First-principles data

* cubic aluminum selenide Al5Se8(001) slab in F-43m, #216, 5.2 Å thick: PBEsol work function 5.73 eV
* ZrCoGe in Pnma, (100) surface, 13.0 Å film: HSE06 work function 4.68 eV
* TaSSe, neutral Se-site vacancy in a sheet, 36 atoms/cell: r2SCAN (remark: doubtful) work function 5.56 eV
* full-Heusler TiFe2Si(110) slab, 4.0 Å thick: r2SCAN (remark: doubtful) work function 4.02 eV